First-principles data

Calculations on a Zr₂Co₂Al(100) slab (#127) (slab thickness = 10.3 Å) with DFT-r2SCAN yield a near-Fermi-level density of states (DOS, window half-width ≈ 0.2 eV) of 0.789 states/eV per atom.
Calculations on YbAg₂Si₂ (#139) with DFT-r2SCAN (remark: doubtful) yield a near-Fermi-level density of states (DOS, window half-width ≈ 0.2 eV) of 1.180 states/eV per atom.
Calculations on MoRh₃Zn₂ (#123) with LDA (VWN) yield a near-Fermi-level density of states (DOS, window half-width ≈ 0.2 eV) of 0.628 states/eV per atom.
With vdW-DF-C09, we obtain for ZrIr2In (I4/mmm) a near-Fermi-level density of states (DOS, window half-width ≈ 0.2 eV) of 0.251 states/eV per atom and an average band velocity magnitude at EF of 8.076 10⁵ m/s.
With DFT-PBEsol, we obtain for a NiAuIn₂(112̄0) slab (#164) (slab thickness = 6.2 Å) (remark: doubtful) a near-Fermi-level density of states (DOS, window half-width ≈ 0.2 eV) of 0.500 states/eV per atom.
With HSE12s, we obtain for a TiVSn(001) slab (#139) (slab thickness = 14.3 Å) a near-Fermi-level density of states (DOS, window half-width ≈ 0.2 eV) of 0.392 states/eV per atom.
With MS1, we obtain for a Ni₂B(001) slab (#62) (slab thickness = 6.2 Å) a near-Fermi-level density of states (DOS, window half-width ≈ 0.2 eV) of 0.555 states/eV per atom.
Calculations on a (0001) film of Ni₂Sn₃ (approx. thickness 12 Å, Al instead of the outermost Sn) with DFT (LDA) (remark: doubtful) yield a near-Fermi-level density of states (DOS, window half-width ≈ 0.2 eV) of 0.482 states/eV per atom.